Simulation summary

RuMg3La (space group P2_1/m, No. 11); DFT-r2SCAN; reflectance (450 nm) 56 %; reflectance (550 nm) 56 %; reflectance (633 nm) 58 %; reflectance (650 nm) 59 %
LaNiIn4 (space group Cmcm); DFT-r2SCAN; reflectance (450 nm) 58 %; reflectance (550 nm) 59 %; reflectance (633 nm) 62 %; reflectance (650 nm) 62 %
PdMo4Nb5 (space group P4/mmm, No. 123); DFT-r2SCAN; reflectance (450 nm) 56 %; reflectance (550 nm) 60 %; reflectance (633 nm) 66 %; reflectance (650 nm) 66 %
Ag3Sc4 (space group I4/mmm, No. 139); DFT-r2SCAN; reflectance (450 nm) 48 %; reflectance (550 nm) 50 %; reflectance (633 nm) 47 %; reflectance (650 nm) 48 %
Zn3CoSc8 (space group P6_3mc, No. 186); DFT-r2SCAN; reflectance (450 nm) 51 %; reflectance (550 nm) 49 %; reflectance (633 nm) 53 %; reflectance (650 nm) 53 %
Ga4ZnCu3Sr2 (space group P-4m2, No. 115); DFT-r2SCAN; reflectance (450 nm) 62 %; reflectance (550 nm) 68 %; reflectance (633 nm) 72 %; reflectance (650 nm) 73 %
Th5GaSe4 (space group I4/m, No. 87); r2SCAN+rVV10; reflectance (450 nm) 35 %; reflectance (550 nm) 42 %; reflectance (633 nm) 52 %; reflectance (650 nm) 53 %
In4Ag6Sr (space group P-6, No. 174); DFT-r2SCAN; reflectance (450 nm) 64 %; reflectance (550 nm) 62 %; reflectance (633 nm) 76 %; reflectance (650 nm) 77 %